Computed values

* C2H4* on Ir(111), lateral cell area: 1.03 nm²: rev-vdW-DF2 (remark: a forced packing, past saturation) E_ads per adsorbate at 7.8 nm⁻² (average, negative = bound) -0.64 eV
* amorphous HfO2 surface with an OH density of 6.7 nm⁻², reaction O-H* + HfCp(NMe2)3 → O-Hf(C5H5)(NMe2)2* + HNMe2 (HfCp(NMe2)3 = (cyclopentadienyl)tris(dimethylamido)hafnium) at a full inhibitor layer of butanethiol (bound by BuSH + OH* → C4H9S* + H2O; 3.3 per nm²), less one molecule per cell,, supercell area 1.19 nm², p_gas = 10 Pa: transition-state theory on rev-vdW-DF2//r2SCAN+rVV10 (remark: not checked against measurements; an unconfirmed saddle; one patch of a glass that a learned potential made; the separated products may be too high; with estimated vibrations) log10 of the site-normalized net reaction rate in s⁻¹ at 150 °C, with competing channels neglected 0.9, log10 of the site-normalized net reaction rate in s⁻¹ at 250 °C, with competing channels neglected -0.7, log10 of the site-normalized net reaction rate in s⁻¹ at 350 °C, with competing channels neglected -1.8
* aqueous In–O cleavage intermediate of In(OH)F(H2O)-OIn(OH)2(H2O) (cluster model for In2O3) with HF as the attacking reagent, 3 further explicit waters, etchant at 1 mol/L, a path on which the metal first binds the new group; at this point: with the bond whole and a new group other than water on the metal: B3LYP-D4/C-PCM internuclear distance of the scissile In–O bond to the leaving group 2.188 angstrom
* gas-phase dissociative electron attachment e⁻ + Ti(allyl)Cl3 → TiCl3⁻ + allyl: ωB97M-V//ωB97X-D3(BJ) (remark: not checked against measurements) 0 K thermochemical limit for the reaction -0.54 eV
* decomposition CH2NCH* → CH2NC* + H* over Si-terminated IrSi(011), indexed with b < a < c: optB88-vdW//rev-vdW-DF2 (remark: not checked against measurements) reaction energy at infinite separation of the adsorbed species -0.01 eV
* polar orthorhombic (Pca21) Hf0.5Zr0.5O2 with Mg on 3.12% of the cation sites and compensating vacancies on 1.56% of the O sites, (001) thin film under -2% epitaxial strain, equal biaxial, one Zr16Hf15MgO63 SQS supercell, single-domain, Cartesian 1 along the longest lattice vector of the polar cell, 3 along +P with fluorite as the zero of polarization: r2SCAN+rVV10 clamped-ion elastic modulus C33 451 GPa
* C2H5* → C2H4* + H* on Al/Ni-terminated NiAl(110) with 4.3 preadsorbed CN per nm², lateral cell area: 0.94 nm²: harmonic transition-state theory on optB88-vdW//rev-vdW-DF2 (remark: the same calculation in rev-vdW-DF2 missed its lab check on clean surfaces' barriers; the search may have missed a lower arrangement of the layer) log10(k1/s⁻¹), forward step, T = 200 °C 4.9, log10(k1/s⁻¹), forward step, T = 300 °C 6.3, log10(k1/s⁻¹), forward step, T = 400 °C 7.2, log10 kb (s⁻¹ per site, unit coverages) at 300 °C 7.5
* reactant complex of the gas-phase ligand exchange SiH3N(CH3)2 + Al(CH3)3 → SiH3CH3 + Al(N(CH3)2)(CH3)2, in the singlet electronic state: ωB97X-D3(BJ) scissile Si–N bond distance 1.78 angstrom, Si-N Mayer bond order (bond broken by the reaction) 0.89, scissile Al–C bond distance 1.98 angstrom, Al-C Mayer bond order (bond broken by the reaction) 1.03, separation of the silicon and carbon atoms between which the reaction forms a bond 3.30 angstrom, Si-C MBO (bond formed on reaction) 0.04
* dissociation of adsorbed SiH into adsorbed H and Si on Si-terminated tetragonal MoSi2(112): harmonic transition-state theory on rev-vdW-DF2 (remark: this method missed its lab check on barriers; the saddle is mainly another motion than the bond's breaking) log10 kb (s⁻¹ per site, unit coverages) at 300 °C 5.8
* gaseous HfCp(OH)2, name: (cyclopentadienyl)dihydroxohafnium: ωB97X-D3(BJ) ZPVE 2.974 eV
* MoCl5 + Si2H6 → Mo(SiH3)Cl4 + SiH3Cl (silylation, gas phase): CCSD(T)//ωB97X-D3(BJ) (remark: not checked against measurements) 298 K reaction enthalpy -58.1 kJ/mol
* alpha-quartz SiO2 (P3221), N on O's site next to interstitial H, charge +1, spin 1/2, about C1 symmetry, nucleus: Si with 3 O at 1.58 to 1.59 Å and 1 N at 1.80 Å, 1.8 Å from the atom with the most spin, mean of 2 alike: r2SCAN on HSE06 geometries Voronoi atomic spin population ρ -0.009 electrons